Calculated properties

formula, space group, functional, remark, result
PdSb2F12, P-1, r²SCAN + SOC, "The undoped crystal's own electrons and holes change the coefficient by 10 μV/K or more up to 10¹⁹ per cm³ at 600 K and up to 10²⁰ at 900 K, and the second set's often at heavier doping and lower temperature too. Those values, of which some even have their sign reversed, hang on the gap, and on giving electrons and holes the same relaxation time. r2SCAN usually makes a gap too narrow. HSE06 gives these bands a gap of 2.87 eV; The holes are so heavy that they may hop rather than move in bands, which the calculation assumes", undoped electrical conductivity over relaxation time along the best-conducting direction at 600 K 0.0076 ×10¹⁸ per Ω m s; undoped electrical conductivity over relaxation time along the best-conducting direction at 900 K 0.14 ×10¹⁸ per Ω m s; second-highest principal conductivity over scattering time at 600 K without doping 0.0011 ×10¹⁸ per Ω m s; second-highest principal conductivity over scattering time at 900 K without doping 0.017 ×10¹⁸ per Ω m s; undoped σ/τ along the least conducting axis at 600 K 8.4e-05 ×10¹⁸ per Ω m s; undoped σ/τ along the least conducting axis at 900 K 0.0012 ×10¹⁸ per Ω m s
Cu(C4H4N2)(SCN), P21, r²SCAN + SOC, -, ratio of electrical conductivity to relaxation time at 900 K without doping 0.0021 ×10¹⁸ per Ω m s